DFT results

At the DFT-r2SCAN level, an O atom (bonded to 3 In at 2.03 to 2.10 Å) in amorphous phase of In-Ga-Zn-O with 10:1:1 cation stoichiometry (non-defective cell, melt-quench realization 7) (remark: such values missed their lab check; a learned potential made the glass; the sign means little, as η is near 1) shows a ¹⁷O quadrupole coupling C_Q (eQV_zz/h) of 4.06 MHz and an asymmetry η_Q of the quadrupole coupling tensor of 0.91.

At the HSE06 on r2SCAN geometries level, an O atom (bonded to 2 Ga and 1 Zn; 2.78 Å from the defect) at an O vacancy holding one H (charge +1; as H on metal; the missing O was bonded to 2 Ga and 1 Zn; nearest metals Zn at 1.9 Å, Ga at 2.0 Å, Ga at 3.1 Å, Zn at 3.3 Å and Zn at 3.5 Å) in amorphous Ga-Zn oxide (Ga:Zn = 1:1) (remark: such values missed their lab check; a learned potential made the glass) shows a ¹⁷O quadrupole coupling C_Q (eQV_zz/h) of 5.94 MHz.

According to DFT-r2SCAN, an O atom (bonded to 4 In; 3.28 Å from the defect) at an O vacancy (charge 0; the missing O was bonded to 4 In; nearest metals In at 1.8 Å, In at 1.9 Å, In at 2.2 Å, In at 2.9 Å and In at 3.5 Å) in amorphous In2O3 (a-In2O3) (remark: such values missed their lab check; a learned potential made the glass; it may ionize in a larger cell) has a ¹⁷O quadrupole coupling C_Q (eQV_zz/h) of 2.64 MHz and an asymmetry η_Q of the quadrupole coupling tensor of 0.57.

According to DFT-r2SCAN, an O atom (bonded to 2 In and 2 Ga at 1.89 to 2.42 Å) in amorphous In-Ga oxide (In:Ga = 2:1) (defect-free, quenched sample 8) (remark: such values missed their lab check; a learned potential made the glass) has a ¹⁷O quadrupole coupling C_Q (eQV_zz/h) of 2.42 MHz and an asymmetry η_Q of the quadrupole coupling tensor of 0.52.

According to LAK on r2SCAN geometries, an O atom (neighbours Ga at 1.87 Å (which has 4 O), Ga at 1.94 Å (3 O), In at 2.21 Å (6 O); 3.27 Å from the defect) at an O vacancy (charge 0; the missing O was bonded to 2 In and 2 Ga; nearest metals Ga at 1.5 Å, Ga at 1.7 Å, In at 2.5 Å, In at 2.7 Å and In at 3.6 Å) in amorphous In-Ga-O with In:Ga = 3:1 (remark: such values missed their lab check; a learned potential made the glass) has a ¹⁷O quadrupole coupling C_Q (eQV_zz/h) of 3.99 MHz and an asymmetry η_Q of the quadrupole coupling tensor of 0.74.

According to LAK on r2SCAN geometries, an O atom (bonded to 2 In and 1 Zn; to 3 In and 1 Zn without the defect; 3.26 Å from the defect) at an O vacancy holding one H (charge +1; as H on metal; the missing O was bonded to 3 In; nearest metals In at 2.1 Å, In at 2.3 Å, In at 2.5 Å, Zn at 3.4 Å and In at 3.5 Å) in amorphous In-Ga-Zn oxide (In:Ga:Zn = 5:1:6) (remark: such values missed their lab check; a learned potential made the glass) has a ¹⁷O quadrupole coupling C_Q (eQV_zz/h) of 0.84 MHz.

At the DFT-r2SCAN level, an O atom (bonded to 1 In and 2 Ga at 1.82 to 2.10 Å) in amorphous In-Ga-Zn oxide (In:Ga:Zn = 3:2:1) (defect-free, quenched sample 4) (remark: such values missed their lab check; a learned potential made the glass) shows a ¹⁷O quadrupole coupling C_Q (eQV_zz/h) of 4.82 MHz and an asymmetry η_Q of the quadrupole coupling tensor of 0.69.

At the HSE06 on r2SCAN geometries level, an O atom (bonded to 2 In, 1 Ga and 1 Zn; 3.69 Å from the defect) at interstitial H (charge +1; as a hydroxyl; nearest metals Zn at 2.5 Å, Zn at 2.6 Å, In at 2.8 Å, In at 2.8 Å and In at 3.2 Å) in amorphous phase of In-Ga-Zn-O with 2:1:2 cation stoichiometry (remark: such values missed their lab check; a learned potential made the glass; includes a lasting rearrangement of the glass; the sign means little, as η is near 1) shows a ¹⁷O quadrupole coupling C_Q (eQV_zz/h) of 2.15 MHz.